DFT results

* Cs3K2Cl5 (P4/mmm): DFT-PBE E_f -1.9 eV per atom
* ordered Zr0.25Hf0.25Ti0.5N (C2/m): DFT-PBEsol E_f -1.9 eV per atom